Computed values

ordered Sr3As0.5P1.5 (Cm)
functional: r²SCAN
remark: doubtful: it relaxed to a cell whose proportions differ from the given one's by over 8%
calculated E_g: 1.52 eV

MoNi4 (I4/m), under biaxial strain of -1.5% in the (001) plane
functional: HSE06
frequency of the lowest Γ-point optical mode (negative values denote imaginary frequencies): 186.1 cm^-1

CaSbO2Cl (P21/m)
functional: r2SCAN+D3(BJ)
static dielectric constant κ: 12.1

Ti2Ge5C7 (R3m), +2.4% biaxial strain in the (0001) plane
functional: r2SCAN0
calculated lowest direct bandgap: 3.277 eV

MgScCu2 (Fm-3m)
functional: GGA-PBEsol
C44: 56.16 GPa
polycrystalline Poisson's ratio ν (Hill average): 0.301
aggregate compressional wave velocity V_P: 5.259 km s⁻¹
transverse sound velocity v_t of the polycrystalline aggregate: 2.803 km s⁻¹
Debye temperature from elastic constants: 372.2 K

BaSiTe3 (P-1)
functional: HSE06
cell volume per atom: 37.9 Å³ per atom

Sb2S2Te (R3m)
functional: r2SCAN+rVV10
enthalpy of formation: -0.25 eV atom⁻¹

Ba2LaTaO6 (R-3)
functional: r²SCAN
average high-frequency dielectric constant: 4.312
n_avg (long-wavelength limit, mean over directions): 2.076
refractive index difference n_e − n_o: -0.026

ZrTiAg (I4mm)
functional: GGA-PBEsol
cell volume per atom: 18.6 Å³ per atom

Ca2Pb3Bi2O2 (P-4m2)
functional: r²SCAN
enthalpy of formation: -1.03 eV atom⁻¹

La2ZnAgGe2 (P-6m2)
functional: r²SCAN
cell volume per atom: 23.9 Å³ per atom

Bi2AsSeS (C2/m)
functional: PBEsol0
calculated E_g: 1.20 eV

lithium gallium ditelluride (P3m1)
functional: r2SCAN+rVV10
remark: doubtful
average DOS within approximately ±0.2 eV of the Fermi level: 0.249 states/eV per atom

Sc2TiRh3 (Cmmm)
functional: r²SCAN
enthalpy of formation: -0.98 eV atom⁻¹

In2SeI4 (I4/mmm)
functional: optB88-vdW
cell volume per atom: 41.6 Å³ per atom

ordered Al0.4Ga0.6Sb0.4As0.6 (Cm)
functional: r²SCAN
remark: doubtful
average high-frequency dielectric constant: 11.31
n_avg (long-wavelength limit, mean over directions): 3.364

SrNiSeO6 (P312)
functional: HISS+SOC
remark: doubtful
hole effective mass (harmonic mean over directions): 3.701 m_e

Ag2In (Cmcm), +1.5% biaxial strain in the (001) plane
functional: r²SCAN
remark: doubtful: the k-mesh, or the interpolation on it, may be too coarse
frequency of the lowest Γ-point optical mode (negative values denote imaginary frequencies): 62.97 cm^-1

PtSSe (C2/m), under biaxial strain of -1.2% in the (100) plane
functional: r2SCAN+D3(BJ)
remark: without LO-TO splitting
highest optical phonon frequency at Γ: 342 cm^-1

LiAuH2 (R-3m), -1.5% uniaxial strain along [0001]
functional: r²SCAN
total energy per atom referenced to zero strain: 0.755 meV per atom
σ_uniaxial (tensile > 0): -1.426 GPa

SrCd2F6 (P-31m)
functional: SOGGA
enthalpy of formation: -2.67 eV atom⁻¹

Ni4Mg3In5 (P-43m)
functional: HSE06
enthalpy of formation: -0.14 eV atom⁻¹

Al2Se5 (I4/m)
functional: GGA-PBEsol
frequency of the lowest Γ-point optical mode (negative values denote imaginary frequencies): 99.19 cm^-1
average high-frequency dielectric constant: 10.25
n_avg (long-wavelength limit, mean over directions): 3.202
refractive index difference n_e − n_o: -0.807

Pd2Pt2Al (C2/m)
functional: r²SCAN
compression modulus: 214 GPa